Formula  Space group  Functional  Result
Pd3S8  R-3  r²SCAN  maximum ρλ over the transport axes 19.8 ×10⁻¹⁶ Ω m²
Sr2Rh3CuAs4  P-4m2  r²SCAN  L* value 74; CIELAB a* (+ red, − green) 2; CIELAB b* (+ yellow, − blue) 16; CIE 1976 a,b chroma 16
HfOS (hafnium oxysulfide)  P213  HSE  calculated electronic band gap 4.01 eV
Ag2WS4 (silver tetrathiotungstate)  P-42m  r2SCAN+rVV10  calculated electronic band gap 1.23 eV
Ta4BTe8  Pbam  r2SCAN+rVV10  mean ε2 over 800–2500 nm (interband only, no Drude term) 15
BaGaN  Pmma  r2SCAN+rVV10  L* value 59; CIELAB a* (+ red, − green) -5; CIELAB b* (+ yellow, − blue) 5; CIE 1976 a,b chroma 8
TiNi4Pt  F-43m  r²SCAN  magnetization 0.21 T; DOS spin polarization at EF -42 %
Ag6Br5F  P3m1  r2SCAN+rVV10  CBM effective mass 0.33 m0
Au3Zn2In2  C2/m  r²SCAN  optical dielectric constant (real part, 633 nm) -19; imaginary part of the relative permittivity at 633 nm 17
La2BeSb4  P-4m2  r2SCAN+rVV10  unscreened Drude ħω_p 4.35 eV; lowest of the three principal unscreened plasma energies 1.63 eV; lowest plasmon energy 14.46 eV; total solar absorptance of an opaque surface 50 %; fraction of daylight transmitted by a 10-nm-thick film 35 %; spectral width of the hyperbolic regime 0.56 eV
YRuGe2  Immm  r²SCAN  number of 4d electrons per yttrium atom in filled states 2.0; occupied Y 4d band centre relative to EF -2.48 eV; number of 4d electrons per ruthenium atom in filled states 7.5; occupied Ru 4d band centre relative to EF -2.20 eV; number of 4s electrons per germanium atom in filled states 1.4; occupied Ge 4s band centre relative to EF -8.68 eV
PdZn2In  P63/mmc  r²SCAN  bulk modulus K 102 GPa
Ca2Pd4CuSb3  P-4m2  r²SCAN  volume-normalised absorption cross-section of a small spherical particle in water over 400–700 nm 27 μm²/μm³; volume-normalised absorption cross-section of a small spherical particle in water over 700–1350 nm 8.5 μm²/μm³
Sr2Pt5Ag5  Pmmm  r²SCAN  average Bader volume per Sr atom 18.3 Å^3; average Bader volume per Pt atom 22.2 Å^3; average Bader volume per Ag atom 18.0 Å^3
Sr2CoTiO6  Fm-3m  r2SCAN+U  strontium electric field gradient (Vzz) 0.46 ×10²¹ V/m²; Sr-site field-gradient asymmetry parameter 0.01; magnitude of the Sr quadrupole coupling constant 3.40 MHz; highest pure quadrupole resonance frequency of strontium 0.566 MHz; cobalt electric field gradient (Vzz) 13.2 ×10²¹ V/m²; Co-site field-gradient asymmetry parameter 0.01
Zn3GaCr8S16  R3m  r²SCAN  net magnetization 0.86 μ_B/atom